Na2TiGeO5 [P4/nmm] was studied in r2SCAN, where its net magnetization equals 0.00 μ_B/atom.
CsCoFeO4 [I-4] was studied in r2SCAN, where its net magnetization equals 0.00 μ_B/atom.
Within r2SCAN, AlPt$_{2}$La [P6$_{3}$/mmc, hexagonal] is found to have a net magnetization of 0.00 μ_B/atom.
Sn$_{3}$Pt$_{2}$RhSc$_{3}$ [P-62m, hexagonal] was studied in PBE, where its net magnetization equals 0.00 μ_B/atom.
BeLi$_{2}$O$_{2}$ [C2/c, monoclinic] was studied in r2SCAN, where its net magnetization equals 0.00 μ_B/atom.
Fe$_{2}$GdBaO$_{5}$ [Pmma, orthorhombic] was studied in r²SCAN+U, where its net magnetization equals 0.00 μ_B/atom.
Within PBE, NiCuLa$_{2}$O$_{4}$ [I4/mmm, tetragonal] is found to have a net magnetization of 0.00 μ_B/atom.
Within r2SCAN, thallium monoiodide [I4/m, tetragonal] is found to have a net magnetization of 0.00 μ_B/atom.
Within r2SCAN, SnCuAc [P-6m2, hexagonal] is found to have a net magnetization of 0.00 μ_B/atom.
Within r2SCAN, disodium peroxide [Immm, orthorhombic] is found to have a net magnetization of 0.00 μ_B/atom.
Within r²SCAN+rVV10, PbBa$_{6}$Ge$_{2}$ [P-62m, hexagonal] is found to have a net magnetization of 0.00 μ_B/atom.
Cu2SiTe3 [Cc] was studied in PBE, where its net magnetization equals 0.00 μ_B/atom.
Mn3O2F2 [Imma] was studied in r²SCAN+U, where its net magnetization equals 0.00 μ_B/atom.
Within HSE06, strontium yttrium niobate [P2$_{1}$/c, monoclinic] is found to have a net magnetization of 0.00 μ_B/atom.
Within r2SCAN, AuNi$_{3}$Hf$_{4}$ [Amm2, orthorhombic] is found to have a net magnetization of 0.00 μ_B/atom.
Within r²SCAN+rVV10, Rb4MnTeCl4 [Cm] is found to have a net magnetization of 0.00 μ_B/atom.